DFT results

With GFN1-xTB (tight binding), we obtain for a B-on-Si substitution (B<sub>Si</sub>) (site 4 of 5) in Ge<sub>7</sub>Si<sub>5</sub> [No. 156] (on 1 of 15 sublattice sites) a calculated electronic gap between occupied and empty levels of 0.000 eV. Calculations on a neutral Al vacancy (next to 12 Al) in TiAl3 [C2/m] (24-atom cell, Ti-rich) with PET-OMat-S (machine-learned potential) yield a formation energy E<sub>f</sub> of 0.54 eV. Calculations on the (110) surface of TiAl [Pmmm] (4.7 Å film) with AM05 yield a D(E) averaged from about 0.2 eV below to about 0.2 eV above E<sub>F</sub> of 1.284 states/eV per atom. Calculations on neutral interstitial O (O<sub>i</sub>) in zinc germanium dinitride [No. 166] (28-atom supercell) with HSE06@PBE yield a calculated widest gap in the density of states around E<sub>F</sub> of 2.766 eV and a calculated electronic gap between occupied and empty levels of 2.766 eV. As measured, undoped ZnGeN2 (Pna21) has a band gap of 3.3 eV (approximate value). Calculations on Zn substituting for Cu in Cu2CdSnO4 [C2/m] (25% Zn) with GGA-PBEsol yield a lattice constant a of 11.89 angstrom, a lattice parameter b of 3.289 angstrom, a c lattice constant of 5.946 angstrom, a mean dopant–neighbour distance over the 2 closest atoms of 1.886 angstrom and a relative change in volume per atom of 2.436 %. With r²SCANh, we obtain for the (11-20) surface of La3YO6 [P3m1] (3.8 Å film) a calculated band-gap energy of 3.90 eV. With vdW-DF2, we obtain for a N-on-O substitution (N<sub>O</sub>) (site 1 of 5) in Y<sub>2</sub>GeSiO<sub>7</sub> [No. 8] (on 1 of 21 sublattice sites) a M<sub>tot</sub> per cell of 1 Bohr magnetons and a largest single-site spin moment (m<sub>max</sub>) of 0.750 Bohr magnetons. With AM05, we obtain for an In3AlGaP5(010) slab [Cm, monoclinic] (6.0 Å slab) a calculated minimum direct band gap of 0.766 eV.